- diamond cubic Si (Fd-3m), Au on Si's site next to In on Si's site, charge -1, spin 1/2, about Cs symmetry, nucleus: Au with 3 Si at 2.35 to 2.39 Å and 1 In at 2.74 Å, part of the defect, 2.38 Å from the atom with the most spin: r2SCAN on HSE06 geometries atomic spin population (Voronoi partitioning) 0.162 electrons
- O₂ on the Ru(101̄5) surface at a 2,3-dimethyl-1,3-butadiene precoverage of 1.2 molecules nm⁻², 1.69 nm² cell, dmbd: 2,3-dimethylbutadiene: RPBE//rev-vdW-DF2 (remark: the same calculation in rev-vdW-DF2 missed its lab check on clean surfaces; an adsorbed state may be short-lived; it may split as it lands) adsorption energy ΔE_ads (exothermic negative) -2.26 eV
- zirconium(IV) silicate (ZrSiO₄) (No. 141), V_{O}-V_{O} complex, charge -1, spin 1/2, about C2 symmetry, nucleus: O with 1 Si at 1.63 Å and 2 Zr at 2.14 to 2.27 Å, 4.03 Å from the atom with the most spin, mean of 2 alike: DD-PBE0 on HSE06 geometries (remark: this charge is never the stable one; the sign means little, as η is near 1) oxygen-17 quadrupole coupling constant (QCC) -2.70 MHz
- an As vacancy near the interface of pseudomorphic In0.5Ga0.5P on GaAs(001), 4.9 Å into the GaAs from interface 1, at a site bonded to 4 Ga, Fermi level at the VBM of GaAs, against grey As: HISS (remark: one site in one model; not checked against measurements) ΔEf, charge state +3 3.02 eV, ΔEf, charge state +2 3.28 eV, ΔEf, charge state +1 3.33 eV, ΔEf, charge state 0 4.33 eV, ΔEf, charge state -1 5.30 eV
- beta-trisilicon tetranitride, Pb_{Si} defect, charge -1, spin 1/2, about Cs symmetry, nucleus: Si with 4 N at 1.65 to 1.76 Å, 3.04 Å from the atom with the most spin, mean of 2 alike: r2SCAN on HSE06 geometries (remark: this charge is never the stable one; the isotropic part lacks core polarization) isotropic hyperfine constant a(²⁹Si) 8.51 MHz, ²⁹Si dipolar hyperfine coupling T (A∥ = a_iso + 2T) -0.74 MHz
- O* on Rh(211) at an acac* precoverage of 1.7 nm⁻², 1.78 nm² cell, acac: acetylacetonate: rev-vdW-DF2 shortest O–Rh bond length between adsorbate and surface 1.88 angstrom
- (101)-oriented α-cristobalite SiO₂ with surface concentrations of 2.4 × 10¹⁴ OSi(CH3)3/cm² and 2.4 × 10¹⁴ OH/cm², N atom (in a molecule with no bond to the surface; bonded to 2 C and Sn; accepting an H bond from O) of intact adsorbed Sn(NMe2)4, surface coverage 0.61 nm⁻²: PBEsol ΔSCF on r2SCAN+rVV10 geometries (remark: not checked against measurements; one of several forms of this termination; at best metastable, as a reacted form is lower) nitrogen 1s binding energy minus that of nitrogen bonded to 2 carbon atoms and one tin atom in gaseous Sn(NMe2)4 -0.10 eV
- reaction Mo(C6H6)2* → Mo(cyclo[CCHCHCHCHCH])(C6H6)* + H* on Si-terminated tetragonal MoSi2(112) precovered with 3.6 N(CH3)2 per nm², 1.65 nm² surface supercell: RPBE//rev-vdW-DF2 (remark: the surface itself rearranges; the reactant is unbound in this method, so this means little) activation energy from the adsorbed reactant 2.87 eV
- amorphous oxide with a metal composition of In:Ga:Zn = 2:3:1, 14 O atoms (those within 4 Å of the defect) at an O vacancy holding one H (charge +1; as H on metal; the missing O was bonded to 1 In, 1 Ga and 2 Zn; nearest metals Zn at 1.9 Å, Zn at 2.0 Å, Ga at 2.1 Å, In at 2.4 Å and In at 3.3 Å): r2SCAN (remark: not checked against measurements; a learned potential made the glass; without the cell's charged background, about 0.2 eV higher per unit of positive charge) average initial-state O 1s core-level binding energy shift relative to the same atoms in the defect-free structure 0.02 eV
- one Ag atom on free-standing monolayer 1H-MoS2 with two S vacancies, one in each face and as close as they can be, at 2% biaxial tension: HSE06+rVV10 on r2SCAN+rVV10 geometries (remark: the same calculation in r2SCAN+rVV10 missed its lab check) energy at the through-sheet saddle point with respect to an adatom on the defect-free sheet 0.47 eV
- AlAs(110) clean surface, neutral Sn atom on Al's site, surface cell area 1.36 nm²: rev-vdW-DF2//r2SCAN+rVV10 (remark: r2SCAN+rVV10 missed its lab check) segregation energy from the sixth atomic layer to the top atomic layer, negative if favourable -1.06 eV, segregation energy from the sixth atomic layer to the second atomic layer, negative if favourable -0.37 eV, subsurface segregation energy from layer 6 to layer 3, negative if favored -0.29 eV, energy change on moving the atom from the sixth to the fourth layer -0.19 eV
- heavily Be-doped GaAlAs₂ (P-4m2) with 6.25% substitution on the Al sublattice (6.8×10²⁰ cm⁻³), ordered alloy, neutral dopants in a periodic supercell, undoped r2SCAN lattice parameters, without SOC: HSE06 on r2SCAN geometries (remark: not checked against measurements) Ω_cell × rms hole–dopant matrix element Mkk′ for k and k′ 0.55 Å⁻¹ apart at 0.21 eV from the band edge 12 eV Å³
- •Ge≡Ge3 defect near the Al₂O₃/Ge(001) interface, 0.6 Å into the Ge from interface 2, the lower (001) face of Ge against Al2O3, total charge 0, reaction: among the atoms of Ge• + HCl, a step that breaks O-Al, Al-Cl, O-H and Al-Cl and forms Ge-Cl, Ge-H and Al-O: r2SCAN+rVV10 (remark: one path at one site in one model; a more direct path may be much lower; more than one step, with one saddle converged; not checked against measurements) Ea,fwd 2.84 eV, reverse barrier 0.80 eV
- InGaZnO₄ (amorphous, quench rate = 3 K/ps), O atom (bonded to 3 In and 1 Ga; 2.53 Å from the defect) at an O vacancy with one H 2.4 Å away (charge -1; as H on metal; the missing O was bonded to 2 Ga and 1 Zn; the metals nearest to the vacant site are Zn at 1.4 Å, Ga at 1.4 Å, Ga at 2.0 Å, Zn at 3.4 Å and Zn at 3.7 Å): r2SCAN (remark: not checked against measurements; a learned potential made the glass; it may ionize in a larger cell; metals trap two of the electrons, and in HSE06 such forms are almost never as stable as charge +1; without the cell's charged background, about 0.2 eV higher per unit of positive charge; with the core hole its sign may differ) initial-state oxygen 1s core-electron binding energy minus its mean value in the film without defects 0.21 eV, initial-state contribution to the O 1s binding energy shift, referenced to the same atom with no defect present -0.07 eV
- a-Ga₂O₃, Ga atom (bonded to 5 O; 3.56 Å from the defect) at interstitial H (charge +1; as a hydroxyl; nearest metals Ga at 2.3 Å, Ga at 2.6 Å, Ga at 2.7 Å, Ga at 2.7 Å and Ga at 2.9 Å): HSE06 on r2SCAN geometries (remark: such values missed their lab check; a learned potential made the glass) C_Q (e²qQ/h) of ⁷¹Ga 12.7 MHz
- monoclinic HfO2 (P21/c), Sc on Hf's site next to interstitial H, charge -1, spin 1/2, about C1 symmetry, nucleus: Hf with 7 O at 2.09 to 2.24 Å and 1 H at 2.35 Å, with the most spin: PBEsol on HSE06 geometries (remark: this charge is never the stable one) atomic spin population (Voronoi partitioning) 0.163 electrons
- gaseous WOCl3, name: trichlorooxotungsten: G0W0@ωB97X-D3(BJ)//ωB97X-D3(BJ) (remark: not checked against measurements) IE of occupied level 13, numbered from the top with degenerate levels merged 14.7 eV, IE of occupied level 14, numbered from the top with degenerate levels merged 14.8 eV, IE of occupied level 15, numbered from the top with degenerate levels merged 15.1 eV, IE of occupied level 16, numbered from the top with degenerate levels merged 25.2 eV, IE of occupied level 17, numbered from the top with degenerate levels merged 25.8 eV, IE of occupied level 18, numbered from the top with degenerate levels merged 29.2 eV
- monoclinic Hf₀.₅Zr₀.₅O₂ (P21/c) with uncompensated O vacancies on 3.12% of O sites, film constrained in plane to the (001) net of the polar phase, biaxially strained by -2%, own lowest-energy orientation, alloy modeled by one Hf₁₆Zr₁₆O₆₂ SQS: PBEsol (remark: not checked against measurements) energy relative to the polar o-phase (Pca2_1) film -35.6 meV per formula unit
- Mo-substituted rutile GeO₂ (P42/mnm) ([Mo] = 7.5×10²⁰ cm⁻³, 2.08% of Ge sites), without spin-orbit coupling, periodic arrangement of neutral dopant atoms, undoped bulk r2SCAN cell dimensions: TASK on r2SCAN geometries (remark: not checked against measurements) spin magnetic moment per dopant atom 2 μB, local magnetic moment of Mo 1.78 μB, local magnetic moment on the neighbors of Mo -0.07 μB
- an SnS-type monolayer of PbGeTe2 (Ge and Te above, Pb and Te below), uniform polarization reversal at fixed lattice: r2SCAN+rVV10 (remark: not checked against measurements) activation barrier for polarization switching 92.77 meV per 4-atom cell
- 3C-carborundum, Au_{C} defect, net charge +3 e: HSE06 (partly with r2SCAN force constants) + T-matrix (remark: not checked against measurements; the defect's scattering is probably a little low; a charged defect's resonance can depend on the cell's size; from a small supercell, whose images affect the defect strongly) lowest frequency of resonant phonon scattering, identified from phase shifts, sharp or broad 2.3 THz
- gaseous Zn(acac), name: (acetylacetonato)zinc: binary-encounter-Bethe (BEB) theory on G0W0 levels//ωB97X-D3(BJ) (remark: this method missed its lab check) total electron ionization (EI) cross-section maximum 18.2 Å²
- gas-phase protolysis Ir(CH2CHCHCH2)Cp + HI → Ir(CH2CHCHCH2)I + CpH: r2SCAN-D4//ωB97X-D3(BJ) (remark: the same calculation in ωB97M-V missed its lab check on activation energies) enthalpy of activation at 298 K (singlet pathway, from separated reactants) 79.5 kJ/mol
- AlN(101̄0) with each surface Al terminated by one F and each surface N by one H, etch step *Al + *NH2 + HBr(g) → *Al-Br + NH3(g) (HBr turning NH2 into NH3; once the site has reacted with 1 HBr), 0.93 nm² supercell: RPBE//r2SCAN+rVV10 (remark: not checked against measurements; the reference surface relaxed to a lower form) adsorption energy E_ads before reaction (negative = exothermic) 0.07 eV